r²SCANh gives CuTaWO₆ in P4̄2₁m a ΔE_f of -2.27 eV/atom.